Simulation summary

Crystal & Space group & Case & Theory & Remark & Result \\
\hline
Pb2CdTe3 & Immm & neutral Te-on-Pb antisite, 30-atom cell, from the pure elements & HSE & doubtful: it includes the strain energy of another functional's geometry & energy of formation 2.2 eV \\
CuAsO2 & P-1 & sheet, 1 layer & sX-LDA & - & computed energy gap 3.2 eV \\
BaMgAu & #187 & substitutional strontium on the barium site (Sr_Ba), on 1 of 8 sublattice sites & PET-MAD-S 1.6 (machine-learned potential) & - & substitution energy E_sub 0.1 eV \\
Co2Al5 & #194 & substitutional cadmium on the aluminum site (Cd_Al) (next to 10 Al and 3 Co), on 1 of 20 sublattice sites & r²SCAN & - & lattice constant a 7.675 angstrom; c-axis length 7.532 angstrom; average distance from the dopant site to its 13 nearest neighbors 2.850 angstrom; atomic volume change ΔΩ/Ω_0 1.355 % \\
Ta2Mo2SSe6I & #8 & distant pair & r2SCAN+D3(BJ) & doubtful: the average over energy may be far from the value at the Fermi level itself, and can even change the other way & density of electronic states g(E) within roughly 0.4 eV on either side of the Fermi level 0.347 states/eV per atom \\
Ta10Ga6N & #162 & - & r2SCAN+SOC & doubtful: the average over energy may be far from the value at the Fermi level itself, and can even change the other way & density of electronic states g(E) within roughly 0.4 eV on either side of the Fermi level 0.364 states/eV per atom \\
La2Ru2GeSi & P4mm & Al substituting for Si, 1 in 4 & HSE & doubtful: it includes the strain energy of another functional's geometry & substitution energy E_sub 1.0 eV \\
MnTa2S6 & #12 & atomically thin sheet, 1-layer & HSEsol & - & largest local spin magnetic moment μ_spin 2.175 Bohr magnetons \\
Sc3ZnN & #63 & - & r²SCAN & - & E_form -1.0 eV/atom \\
Co4NiCu2 & #12 & - & PBEsol+DMFT & - & largest long-lived d-shell local moment in the paramagnetic state 0.925 Bohr magnetons; largest instantaneous d-shell magnetic moment 1.632 Bohr magnetons; mass enhancement factor 2.401 \\
Cr3MoC2 & #42 & - & r²SCAN & - & density of electronic states g(E) within roughly 0.4 eV on either side of the Fermi level 0.799 states/eV per atom; formation energy referenced to the I4/mcm phases of Cr2C and Mo2C 59.24 meV atom⁻¹ \\
Ba3PbO4 & #38 & - & r2SCAN+D3(BJ) & - & directionally averaged hole effective mass (harmonic mean) 0.437 m_e \\
Li4Sr3Ge2N6 & C2/m & neutral Ge vacancy, 45-atom cell & DSH & - & net spin magnetization integrated over the cell 4 Bohr magnetons \\
BaAu2SiS2Se2 & P21212 & - & r²SCAN & - & absorption edge at α = 10 μm⁻¹ 2.896 eV; reflectance (589 nm) 22.83 %; refractive index at a wavelength of 589 nm 2.830; optical extinction coefficient at a wavelength of 589 nm 0.024; refractive index at a wavelength of 193 nm 1.988; optical extinction coefficient at a wavelength of 193 nm 1.768 \\
ScPd2Ni & #123 & substitutional copper on the nickel site (Cu_Ni), 12.5% Cu substitution & r²SCAN & doubtful & net spin magnetization integrated over the cell 2.328 Bohr magnetons \\
Sc2TiPt9 & #123 & neutral vacant platinum site (Va_Pt) (site 2 of 4), calculated in a cell of 24 atoms & r²SCAN & - & density of electronic states g(E) within roughly 0.4 eV on either side of the Fermi level 0.476 states/eV per atom \\
LiEuO2 & Pnma & - & r²SCAN & - & mean atomic volume 13 Å³ per atom \\
Rb4IrO4 & I4/m & (100) surface, 12.2 Å film & GGA-PBEsol & not the ground state & conduction band minimum below the vacuum level 1.5 eV \\
Pt2Pd2Sn(001) surface & #12 & film 13.3 angstroms in thickness & GGA-PBEsol & - & work function φ 5.2 eV \\
ZnHfN2(11-20) surface & #166 & film 5.0 angstroms in thickness & HSE & - & computed energy gap 2.1 eV \\
Y2Hf2N3 & C2/m & (010) surface, 6.7 Å film & GGA-PBEsol & - & work function φ 3.0 eV \\
La3Ru2Cu4 & #12 & - & optB88-vdW & - & mean atomic volume 21 Å³ per atom \\
Hf2CN(001) surface & #141 & film 9.1 angstroms in thickness & rMS-RPBEl & - & computed energy gap 0.0 eV \\
ScAgCr2O8 & #119 & substitutional vanadium on the chromium site (site 2 of 2), on 1 of 6 sublattice sites & GGA-PBEsol & - & computed largest energy gap near the Fermi level 0.681 eV; computed occupied-unoccupied gap 0.000 eV \\